Simulation summary

PET-OMat-S (machine-learned potential) predicts that the ruthenium cobalt silicide RuCo$_{4}$Si$_{10}$ [C2/m] has a lowest zone-center optical phonon frequency (negative if imaginary) of 84.67 1/cm.
SevenNet-0 (machine-learned potential) predicts that the gallium aluminum arsenide GaAl$_{2}$As$_{3}$ [P3m1] has a cell volume per atom of 23.6 Å3/atom.
r2SCAN gives Ti$_{2}$CN [P4/mmm] (uniaxial strain ∥ [100]: -1%) a cell volume per atom of 9.7 Å3/atom.
r2SCAN+rVV10 gives the chromium molybdenum nitride CrMoN$_{2}$ [P3m1] (constrained to the WMoN$_{2}$ lattice) a calculated E$_{gap}$ of 0.00 eV.